{"compound": "Na3Gd2(BO3)3", "space_group": "Amm2, orthorhombic", "method": "r2SCAN shifted to the HSE06 gap", "RI at 589 nm (along a)": 1.75, "refractive index along the b axis at 589 nm": 1.76, "n (E ∥ c, λ = 589 nm)": 1.74}
{"compound": "C16H17ClO6", "space_group": "C2, monoclinic", "method": "r2SCAN+rVV10", "mean Bader atomic volume of carbon [Å3]": 9.0, "mean Bader atomic volume of hydrogen [Å3]": 5.8, "mean Bader atomic volume of oxygen [Å3]": 15.3, "mean Bader atomic volume of chlorine [Å3]": 32.2}